Computed values

r²SCAN+rVV10 predicts that tetragonal (P42/nmc) Hf0.5Zr0.5O2 with Ba on 3.12% of the cation sites and compensating vacancies on 1.56% of the O sites (clamped to the polar phase's (111) plane at -1% biaxial strain, in its own lowest orientation, one quasi-random Zr16Hf15BaO63 cell) (remark: this method missed its lab check; the tetragonal cell is distorted, and is tetragonal only on average) has an energy relative to the polar Pca21 film of 34.4 meV per formula unit.
r2SCAN meta-GGA gives Er-substituted Pbca ZrO2 (antipolar orthorhombic), Er/(all cations) = 6.25%, compensating O vacancy site fraction = 1.56% (coherent with the (001) plane of the polar phase at +2% biaxial strain, in its own most stable orientation, one SQS supercell (Zr30Er2O63)) (remark: not checked against measurements) an energy relative to the polar Pca21 film of -12.3 meV per formula unit.